Calculations on a 6-atom In cluster on monolayer MoS2 (lowest flat-lying form) with r2SCAN+rVV10 yield a shortest In-In distance within the cluster of 2.98 Å, a shortest distance to a surface S atom of 2.71 Å, a net Bader charge on the cluster of 1.07 e, a net Hirshfeld spin moment on the cluster of 0.0 μB and an adhesion energy against the free cluster frozen in this shape (positive if bound) of 2.83 eV.